Calculated properties

| Formula | Symmetry | Case | Method | Result |
|---|---|---|---|---|
| hexagonal HfN(101̄0) surface | P6₃/mmc | t_film = 8.2 Å | GGA-PBE | density of states within about 0.2 eV of the Fermi energy 0.348 states/eV per atom |
| orthorhombic W₂GeSi₃(010) surface | Amm2 | t_film = 4.6 Å | PW91 | density of states within about 0.2 eV of the Fermi energy 0.858 states/eV per atom |
| orthorhombic TaW | Cmmm | - | GGA-PBEsol | density of states within about 0.2 eV of the Fermi energy 0.750 states/eV per atom; mean carrier speed at the Fermi energy 6.396 10⁵ m/s |
| NiAl5 | C2/m | (100) surface, 20.0 Å film | GGA-PBEsol | density of states within about 0.2 eV of the Fermi energy 0.394 states/eV per atom |
| orthorhombic TiNbO₄(100) surface | Cmmm | t_film = 13.4 Å | GGA-PBE | density of states within about 0.2 eV of the Fermi energy 0.491 states/eV per atom |
| rhombohedral ReSTe | R3m | nanosheet, 1 ML | GGA-PBE | density of states within about 0.2 eV of the Fermi energy 0.763 states/eV per atom |
| trigonal Ga₂AsSb | P3m1 | - | GGA-PBEsol | density of states within about 0.2 eV of the Fermi energy 0.031 states/eV per atom |
| tetragonal WMoN(100) surface | I4̄m2 | t_film = 8.5 Å | r²SCAN | density of states within about 0.2 eV of the Fermi energy 0.440 states/eV per atom |